Simulation summary

crystal, space group, system, method, remark, result, experiment
Nb2W2MoC5, P3m1, "neutral W vacancy (site 1 of 2), 40-atom cell", WC, -, D(E) averaged from about 0.4 eV below to about 0.4 eV above EF 0.450 states/eV per atom, -
Ba1 Ca4 Te5, C2/m, -, AK13, doubtful, electron band mass 0.51 m_0, -
Ir2Ni, I4/mmm, "(001) surface, 10.8 Å film", mBEEF, -, E_vac − EF 5.85 eV, -
Rh3P2, C222, -, HISS, -, D(E) averaged from about 0.4 eV below to about 0.4 eV above EF 0.302 states/eV per atom, -
Br1 Li1, P4_2/mnm, "Se_Br defect, sublattice concentration 1/16", r2SCAN, -, unit-cell edge length a 6.986 Å; lattice parameter c 4.233 Å; average distance from the impurity site to the 4 nearest atoms 2.593 Å; relative change in volume per atom -0.042 %, -
CoNiAl6, P-6m2, -, r2SCAN, -, D(E) averaged from about 0.4 eV below to about 0.4 eV above EF 0.303 states/eV per atom, -
Al5 Nb1 Ti4, Cm, "Si_Al defect (next to 6 Al, 2 Nb and 4 Ti), sublattice concentration 1/15", HSE06, -, energy of substitution -0.01 eV, -
As1 Ca1 H1 Mn1(100) surface, P4/nmm, 3.8 Å thick film, mBEEF, -, magnetic moment 0.91 Bohr magnetons per atom, -
Ta2VO6, P-31m, -, PBEsol, -, formation enthalpy -2.60 eV atom⁻¹, -
Li3 Nb4 O12 Sr1, Im-3, "Sr_Li^0 defect, 40-atom host supercell, chemical potentials taken from the elemental phases", SevenNet-0 (machine-learned potential), -, defect formation enthalpy ΔHf -0.60 eV, -
Br6 Li2 Ru1, P-31m, "free-standing 2D crystal, 1-layer", r2SCAN+D3(BJ)-ATM, "doubtful: the run may have ended in a false, metastable or unconverged electronic or spin state", cleavage energy Ecl 0.17 J m⁻², -
alpha-Ti, P63/mmc, "Pt substituting for Ti, 1 in 36", HSE06, -, D(E) averaged from about 0.4 eV below to about 0.4 eV above EF 0.731 states/eV per atom, -
ScCu6Si2, P4/mmm, "neutral Si-on-Cu antisite (12-fold site), 36-atom cell, from the pure elements", r2SCAN, -, defect formation enthalpy ΔHf -0.49 eV, -
As2 S5, C2/c, -, r2SCAN+D3(BJ), -, theoretical largest eigenvalue gap in the neighborhood of the Fermi level 1.599 eV; theoretical ε(lowest unoccupied) − ε(highest occupied) 1.599 eV, As2 S5 (amorphous): optical gap = 2.2 eV (optical absorption edge)
Ag4 Al1 Ca2 Zn3, P-4m2, "Va_Zn^0 defect (5-fold site), 30-atom host supercell, chemical potentials taken from the elemental phases", r2SCAN, doubtful, defect formation enthalpy ΔHf 0.81 eV, -
I2 Mg2 Se1, -, free-standing 2D crystal, HSE06, -, ionization potential 6.80 eV, -
Se4 Ti1 Zr1, P2/m, "Sb_Zr defect, sublattice concentration 1/4", r2SCAN+rVV10, -, D(E) averaged from about 0.4 eV below to about 0.4 eV above EF 0.245 states/eV per atom, -
Al2 N4 Sc1 Y1, R3m, -, vdW-DF3-opt1, -, directional harmonic mean hole mass ⟨1/mh*⟩⁻¹ 0.419 m_0, -
Mn2CoAl, P4mm, -, PBEsol, doubtful, lowest q = 0 optical phonon frequency ν_opt (minus sign if imaginary) 213.0 cm⁻¹, -
Co2 Ge1 Mn2 Si1, Pmn2_1, -, PBEsol, "doubtful: the average over energy may be far from the value at the Fermi level itself, and can even change the other way", D(E) averaged from about 0.4 eV below to about 0.4 eV above EF 0.679 states/eV per atom, -
KSbF6, Fm-3m, "(001) surface, 9.0 Å film", HSE06@PBE, -, theoretical min. direct gap 7.888 eV, -
KNa2P, Pmmn, "(010) surface, 6.4 Å film", HSE12, -, theoretical Eg 1.10 eV, -
RhSn2, -, "(101) film, about 11 Å thick, with Ga for the outermost Sn", PBEsol, -, E_vac − EF 4.59 eV, -
Bi2 O2 Sr2 Te3, C2/m, -, vdW-DF2, -, electron band mass 0.34 m_0, -